DFT results

the reaction Si2H6* → 2 SiH3* on Si-terminated tetragonal MoSi2(112) precovered with 16.9 Si per nm², 1.24 nm² cell by RPBE//rev-vdW-DF2 (remark: the surface itself rearranges; the layer rearranges into a lower form than its reference; the layer has a lower arrangement that the search missed; counts from the reactant's rearranged layer; the reactant is unbound in this method, so this means little) → energy barrier for the surface reaction from the adsorbed initial state 0.93 eV
formation of SiH₂N(CH₃)₂* and an adsorbed hydrogen atom from SiH₃N(CH₃)₂* on silicon-terminated C49-type TiSi₂(021) (Miller indices for a < c < b) by optB88-vdW//rev-vdW-DF2 (remark: the same calculation in rev-vdW-DF2 missed its lab check; the surface itself rearranges) → energy barrier for the surface reaction from the adsorbed initial state 0.08 eV, TS energy vs. gas-phase reactant -1.08 eV